Formula; Space group; Functional; Result
tetragonal Au₂Pd₅V; I4/mmm; r²SCAN; formation energy -0.20 eV per atom
monoclinic Ga₉Rh₂; P2₁/c; r²SCAN; "partial DOS of Rh 4d states at EF per eV and Rh atom 0.19; partial DOS of Ga 4s states at EF per eV and Ga atom 0.049; partial DOS of Ga 4p states at EF per eV and Ga atom 0.17"